DFT results

crystal; system; theory; length of the new Si-O bond in the product [Å]
α-cristobalite SiO2(101) with 4.9 single silanols per nm²; reaction O-H* + SiH(NMe2)3 → O-Si(NMe2)3* + H2 (first ligand exchange), 1.63 nm² cell; r2SCAN+rVV10; 1.64